Au3AgIn5 in I-4m2, (100) surface, 4.6 Å film by PET-OMat-S (machine-learned potential) => γ_surf 0.46 J/m2
L1₂-ordered Pd3Ag by rVV10 => density of states within about 0.2 eV of the Fermi energy 1.049 states/eV per atom
Pd4 Rh1 Zn5 in P4/mmm, tetragonal, (101) face, 8.9 Å thick layer by HSE06 (remark: doubtful: it includes the strain energy of another functional's geometry) => γ_surf 1.73 J/m2
ordered W0.8Mo0.2S1.4Se0.6 in Cm, monoclinic, neutral Va_W (site 2 of 4), cell size N_atoms = 30 by r2SCAN (remark: doubtful) => total spin moment per cell 0.000 Bohr magnetons
HfCoGe2 in P4/nmm, Sc substituting for Hf, 1 in 8 by HSE06 => density of states within about 0.4 eV of the Fermi energy 0.302 states/eV per atom
ytterbium nickel borocarbide (YbNi2B2C) in I4/mmm, tetragonal, Ge_C, 1 in every 5 substituted by HSE06 => density of states within about 0.4 eV of the Fermi energy 0.258 states/eV per atom
Al5 Cu1 Ni6 in C2/m, monoclinic, Ga_Ni (next to 7 Al, 1 Cu and 6 Ni), 1 in every 12 substituted by PET-OMat-S (machine-learned potential) => energy of substitution 1.25 eV
Al4 Co1 Ir2 in R-3m, rhombohedral, (0001) face, 6.6 Å thick layer by r2SCAN => average nearest-neighbour interatomic distance 2.469 Å, distance between the top and bottom atomic planes of the slab 4.866 Å, shortest interatomic contact 2.433 Å
In1 S3 Si1, 2D sheet by PBEsol => VBM depth below vacuum 6.33 eV
Pt1 Ta1 in P4/mmm, tetragonal, (110) face, 5.9 Å thick layer by r2SCAN => density of states within about 0.2 eV of the Fermi energy 0.742 states/eV per atom
ordered Cs0.5Rb0.5Au in Amm2, orthorhombic by revTPSS => calculated VBM–CBM gap 0.16 eV
Ba9 In4 N1 in P-1, triclinic by HISS => density of states within about 0.4 eV of the Fermi energy 0.869 states/eV per atom
H8 Se3 Sr8 Te1 in C2/m, monoclinic by PBEsol (remark: doubtful: it relaxed to a cell whose proportions differ from the given one's by over 8%) => cell volume per atom 20.1 A^3/atom
Cd1 O6 Sr2 Te1 in C2/m, monoclinic, neutral Va_O (4-fold site), 30-atom supercell, referenced to the pure elements by PBEsol => ΔEf 2.82 eV
Co2 Cu1 Pt3 in P4/mmm, tetragonal, (101) face, 5.2 Å thick layer by PBEsol+SOC => density of states within about 0.2 eV of the Fermi energy 1.201 states/eV per atom, largest on-site spin moment 2.012 Bohr magnetons, magnitude of the largest atomic orbital magnetic moment 0.154 Bohr magnetons
BaPdIn in C2/m, (010) surface, 9.5 Å film by r2SCAN => density of states within about 0.2 eV of the Fermi energy 0.662 states/eV per atom